Simulation summary

When chromium manganese boride (CrMnB$_{8}$) (space group No. 12) ((001) plane strained biaxially by +1.5%) is calculated with DFT-LDA, the density of states within about 0.2 eV of the Fermi energy is 0.184 states/eV per atom, the degree of spin polarisation around E$_{F}$ is 29.75 % and the largest on-site spin moment is 0.592 μB.
We ran PET-MAD-S 1.6+D3(BJ) (machine-learned potential) on In2PAs (space group P3m1) (P3m1 order with 33% unlike pairs) and found that its V/N is 26.6 Å³/atom.